Simulation summary

At the r2SCAN+rVV10//rev-vdW-DF2 level, scission of surface-bound CH3OH into surface-bound CH3 and OH on Ru(0001) predosed with F to 11.8 atoms/nm² (1.02 nm² cell) (remark: the same calculation in rev-vdW-DF2 missed its lab check on clean surfaces' barriers) shows a reaction barrier measured from the adsorbed reactant of 2.51 eV, an E_a of the reverse step, with the products adsorbed apart as the reference of 1.54 eV, a transition-state level on the energy profile, with the gas-phase reactant as zero of 1.00 eV and a change in apparent activation energy relative to the clean surface, both measured from the gas phase of 0.09 eV.